Calculated properties

When a N_O-Vac_Y pair in cubic yttrium(III) oxide (defect charge +1, C1 point symmetry) is calculated with PBEsol at r²SCAN's lattice (remark: the defect has a further local mode, which wasn't calculated), the average N–O bond length over 2 bonds to the defect N is 1.365 angstrom.
When a Ga_Zr-N_O pair in monoclinic zirconium oxide (net charge +4, oxygen site of coordination number 3, defect symmetry C1) is calculated with RPBE at r²SCAN's lattice (remark: the structure may be metastable in r2SCAN), the average N–O bond length over 2 bonds to the defect N is 1.255 angstrom.
We ran PBEsol at r²SCAN's lattice on a N_O-Y_Hf pair in ordered Hf0.5Zr0.5O2 [Pc] (orthorhombic (polar), (001) planes occupied alternately by Hf and Zr, defect charge +3, O site with CN = 3, C1 local symmetry) and found that its average N–O bond length over 2 bonds to the defect N is 1.349 angstrom.
When a Ti_Hf-N_i pair in monoclinic hafnium dioxide [P21/c] (defect charge +2, C1 point symmetry) is calculated with HSE06 at r²SCAN's lattice, the average N–O bond length over 2 bonds to the defect N is 1.346 angstrom.